Simulation summary

We ran HSE03 on a (100) slab of Nb₅Sn (space group Cmmm, orthorhombic) (6.9 Å film) and found that its electronic density of states near the Fermi level (within about 0.2 eV) is 0.886 states/eV per atom.
We ran SevenNet-0 (machine-learned potential) on FePt₂Ni₆ (space group C2/m, monoclinic) and found that its minimum optical phonon frequency ω_min at the Γ point (imaginary modes negative) is 76.42 cm⁻¹.
When a tungsten-on-titanium substitution in TiCoNiGa (space group F4̄3m, cubic) (1 in 8) is calculated with PBEsol, the ΔE_sub is 1.9 eV.
When the (001) surface of V3SiC (space group Pnma) (16.7 Å film) is calculated with rev-vdW-DF2, the electronic density of states near the Fermi level (within about 0.2 eV) is 0.751 states/eV per atom.
We ran HSE06 on FeRh₄ZnSn₂ (space group P4/mmm, tetragonal) and found that its magnetic moment per atom is 0.5 μB per atom.
We ran r2SCAN+D3(BJ) on a nanosheet of InSe₂ (space group C2/m, monoclinic) (2 layers) and found that its conduction band minimum below the vacuum level is 5.1 eV.
We ran PBEsol on a neutral hydrogen interstitial defect in Y₂AgGa₉ (space group P4/mmm, tetragonal) (24-atom cell) and found that its electronic density of states near the Fermi level (within about 0.4 eV) is 0.329 states/eV per atom.
When a (101̄1) slab of Zr₆Fe₇ (space group R3̄m, rhombohedral) (12.7 Å film) is calculated with r²SCAN (remark: doubtful: it includes the strain energy of another functional's geometry), the specific surface energy is 2.1 J m⁻².
We ran HSEsol on a nanosheet of ordered HfSSe₀.₅Te₀.₅ (space group Pm, monoclinic) (2 layers) (remark: doubtful) and found that its conduction band minimum below the vacuum level is 5.1 eV.
When BaZnSe2 (space group P42/m) is calculated with PBEsol, the formation energy is -1.3 eV atom⁻¹.
When the (11-20) surface of BaSrTe2 (space group R3m) (7.0 Å film) is calculated with PET-MAD-S 1.6 (machine-learned potential), the specific surface energy is 0.6 J m⁻².
When a (100) slab of Sr₂AlBiO₆ (space group I4/m, tetragonal) (11.1 Å film) is calculated with PBEsol, the specific surface energy is 1.2 J m⁻².
We ran HSE06 on NaAl₁₁N₁₂ (space group P1, triclinic) (close pair) (remark: doubtful: the run may have ended in a false, metastable or unconverged electronic or spin state) and found that its total spin moment per cell is 2 μB.
We ran PBEsol+SOC on a (100) slab of MoCr₃Rh₄ (space group I4/mmm, tetragonal) (3.7 Å film) (remark: not the ground state; doubtful: the run may have ended in a false, metastable or unconverged electronic or spin state) and found that its magnetic moment per atom is 0.9 μB per atom.
We ran r2SCAN-L on a neutral germanium-on-tin antisite (next to 2 C) in Sn₂Si₆C₅Ge₃ (space group Pm, monoclinic) (32-atom cell, from the pure elements) (remark: doubtful: it includes the strain energy of another functional's geometry) and found that its defect formation energy is -1.2 eV.
When a neutral Si-on-Mo antisite (15-fold site) in Mo9NiSi6 (space group C2) (32-atom cell, from the pure elements) is calculated with r²SCAN, the defect formation energy is 1.7 eV.
When a (112̄0) slab of AlBNP (space group P3m1, trigonal) (9.5 Å film) is calculated with TPSS, the conduction band minimum below the vacuum level is 3.3 eV.
We ran PBEsol on Zr₂TiNb₃N₆ (space group P3m1, trigonal) and found that its electronic density of states near the Fermi level (within about 0.4 eV) is 0.355 states/eV per atom.
When a neutral vacancy on the lanthanum sublattice (next to 2 As and 4 Se) in La₂AsSe (space group P4/mmm, tetragonal) (32-atom cell, from the pure elements) is calculated with PBEsol (remark: doubtful), the defect formation energy is 3.4 eV.
We ran PBEsol on a lanthanum-on-yttrium substitution in YSc₇ (space group Fm3̄m, cubic) (1 in 4) and found that its ΔE_sub is 0.0 eV.
When a neutral Mo vacancy (next to 6 S) in Mo3S3Se2Te (space group P3m1) (36-atom cell, from the pure elements) is calculated with rVV10 (remark: doubtful), the defect formation energy is 5.7 eV.
When ScSb₃Se₄Te₂ (space group Cm, monoclinic) is calculated with rev-vdW-DF2, the effective mass of electrons is 0.21 m_0.
When Ta₃HfO₈ (space group Pmmm, orthorhombic) is calculated with SevenNet-0 (machine-learned potential), the B0 is 213 GPa.
We ran optPBE-vdW on a (001) slab of ScPtAl (space group Pnma, orthorhombic) (15.0 Å film) (remark: doubtful: it includes the strain energy of another functional's geometry) and found that its specific surface energy is 1.7 J m⁻².